A B substitutional on Al next to a Ge substitutional on Al in wurtzite aluminum nitride (charge 0, spin 1/2, about C1 symmetry, nucleus: Al with 4 N at 1.88 to 1.89 Å, 3.18 Å from the atom with the most spin) was studied in DFT-HSE06 (remark: this charge is never the stable one), where its quadrupole coupling eQVzz/h of ²⁷Al equals 1.56 MHz, its field-gradient asymmetry η equals 0.84, its net spin on the atom (in its Voronoi cell) equals 0.009 electrons, its net s spin on the atom (in its PAW sphere) equals 0.002 electrons, its net p spin on the atom (in its PAW sphere) equals 0.003 electrons and its net d spin on the atom (in its PAW sphere) equals 0.001 electrons.

Ga on Al's site next to N on O's site in alpha-Al2O3 [R-3c] (charge +2, spin 1/2, about C1 symmetry, nucleus: Al with 5 O at 1.84 to 1.96 Å and 1 N at 2.10 Å, 2.1 Å from the atom with the most spin) was studied in r2SCAN on HSE06 geometries, where its quadrupole coupling eQVzz/h of ²⁷Al equals 4.32 MHz and its net spin on the atom (in its Voronoi cell) equals 0.002 electrons.